First-principles data

RPBE against the same structure relaxed again predicts that Ca<sub>3</sub>MnN<sub>3</sub> (space group P6<sub>3</sub>/m, hexagonal) (compare: structure) has a ΔE (RPBE) relative to the lower-lying structure in the trial report of 13 meV per atom.